Simulation summary

With PBE+D3(BJ), we obtain for a neutral Hf vacancy (site 2 of 2) in Hf2N2ClBr in R3m (24-atom cell) (remark: doubtful) a total magnetic moment per cell of 1.999 μ_B. Calculations on a neutral Se-on-S antisite (Se_S) (site 1 of 3) in trigonal Nb2S3Se in #156 (24-site supercell) with PBE+D3(BJ) (remark: doubtful) yield a N(E) within ~0.4 eV of EF of 0.671 states/eV per atom. Calculations on the (001) surface of MnSe2 in Pa-3 (8.7 Å film) with PET-OMat-S (machine-learned potential) (remark: not the ground state) yield a surface energy per unit area of 0.6 J/m^2. With SevenNet-0 (machine-learned potential), we obtain for orthorhombic CoMg3O8Si2 in #26 a compression modulus of 113 GPa. With GGA-PBE, we obtain for rhombohedral Al3As3GaSb in #160 a crystallographic density Dx of 4.095 g/cm^3, a mean NN distance of 2.523 angstrom, an a of 8.297 angstrom, a length of lattice vector c of 10.14 angstrom, a mean separation ⟨d⟩ between aluminum and its 4 closest neighbors of 2.536 angstrom and a mean separation ⟨d⟩ between gallium and its 4 closest neighbors of 2.551 angstrom. Calculations on the (0001) surface of rhombohedral C2Zr3 in #167 (10.7 Å thick) with GGA-PBE yield an E_vac − EF of 4.3 eV. Calculations on orthorhombic GaHf2Zr in #25 with LDA yield a cell volume per atom of 19 A^3/atom. With LDA, we obtain for the (110) surface of MgSnS2 in P4/mmm (5.6 Å film) a calculated Eg^dir of 1.441 eV. With GGA-PBEsol, we obtain for a thin (11-20)-oriented layer of AsSbSiZn (about 8 Å thick, orientation given in the ordered crystal's axes, with bismuth in place of the outermost arsenic) an EA of 4.3 eV. With GGA-PBEsol, we obtain for monoclinic Al4OsRu in #12 a formation enthalpy of -0.6 eV/atom. With GGA-PBE, we obtain for an Al-on-Ge substitution (Al_Ge) (site 3 of 4) in monoclinic Ge2N4Si in #6 (site fraction 1/12) (remark: doubtful: the moment doesn't fit the electron count, so bands are partly filled on this k-mesh) a total magnetic moment per cell of 0.778 μ_B and a largest atomic spin magnetic moment of 0.132 μ_B. Calculations on the (11-20) surface of trigonal CdMg2O4Zn in #156 (5.1 Å thick) with PBEsol+D3 yield an EA of 3.7 eV. With GGA-PBEsol, we obtain for a thin (110)-oriented layer of InSb (indium(III) antimonide) (~12 Å thick, outermost Sb replaced by P) a VBM depth below vacuum of 4.7 eV. With GGA-PBE, we obtain for the (001) surface of Fe2Ni3 in Immm (12.7 Å film) a mean NN distance of 2.468 angstrom, a film thickness t from the outermost nuclear positions of 11.27 angstrom and a shortest interatomic distance of 2.454 angstrom. With EAM (force field), we obtain for FeCo4 in C2/m a compression modulus of 166 GPa. Calculations on the (11-20) surface of rhombohedral CoNi in #166 (4.9 Å thick) with GGA-PBEsol yield an E_vac − EF of 4.6 eV. Calculations on the (100) surface of monoclinic NaAuO2 (sodium aurate) in #12 (11.9 Å thick) with PBE+D4 (remark: doubtful: it includes the strain energy of another functional's geometry) yield a surface energy per unit area of 0.4 J/m^2. With r²SCAN, we obtain for the (10-10) surface of trigonal AuCu3Sn4 in #164 (3.6 Å thick) an E_vac − EF of 4.5 eV. Calculations on the (11-20) surface of trigonal GeSi2 in #164 (H-terminated 3.9 Å slab) with LDA yield a VBM depth below vacuum of 5.1 eV. With PET-OMat-S+D3(BJ) (machine-learned potential), we obtain for orthorhombic Li3PS2Se2 in #42 an isotropic shear modulus μ (Hill approximation) of 10.99 GPa, a Young's modulus (Voigt–Reuss–Hill average) of 29.82 GPa, a highest Gamma-point phonon wavenumber of the calculated cell of 513.0 cm^-1 and a mixing energy relative to Li3PS4 and Li3PSe4 in the I-42m structure of 4.191 meV/atom. With GGA-PBE, we obtain for CsCl-type LiPb a N(E) within ~0.2 eV of EF of 0.341 states/eV per atom and a mean Fermi velocity ⟨vF⟩ of 14.00 10⁵ m/s. With LDA, we obtain for the (001) surface of FeSi-type chromium monosilicide (9.1 Å thick) (remark: doubtful) a surface energy per unit area of 2.6 J/m^2. Calculations on the (0001) surface of alpha-quartz germanium oxide (7.7 Å thick) with LDA (remark: doubtful: it includes the strain energy of another functional's geometry) yield a surface energy per unit area of 0.8 J/m^2. Calculations on Ge substituting for Sb in InAlAsSb in P3m1 (1 in 9) with LDA yield a N(E) within ~0.4 eV of EF of 0.105 states/eV per atom. With HSE, we obtain for orthorhombic Ge7Si5Sn2 in #44 a calculated largest energy gap near the Fermi level of 0.511 eV and a calculated HOMO-LUMO energy gap ΔEHL of 0.511 eV. With GGA-PBEsol, we obtain for a (100) film of SnP (about 12 Å thick, with In for the outermost Sn) an E_vac − EF of 4.6 eV. Calculations on the (11-20) surface of rhombohedral GaInTe2 in #166 (4.2 Å thick) with MS2 (remark: doubtful: it includes the strain energy of another functional's geometry) yield a surface energy per unit area of 0.2 J/m^2. Calculations on Li4SiO4 in Cmcm with rigid-ion Morse (force field) yield a cell volume per atom of 9 A^3/atom. With PBE+D3(BJ), we obtain for an ultrathin sheet of monoclinic S4SnTi in #10 (layer count 1) an EA of 6.3 eV. Calculations on the (010) surface of orthorhombic CoFe in #65 (6.0 Å thick) with PW91 yield a magnetization M of 2.2 Bohr magnetons per atom. As measured, HfO2 (phase not stated) has an electron affinity of 2.7 eV. Calculations on the (001) surface of monoclinic hafnium dioxide (5.2 Å thick) with LDA yield an EA of 3.3 eV. Calculations on a neutral H interstitial (H_i) in rhombohedral CuCrS2 (copper chromium disulfide) in #160 (28-site supercell) with r²SCAN yield a total magnetic moment per cell of 22 μ_B and a largest atomic spin magnetic moment of 2.789 μ_B.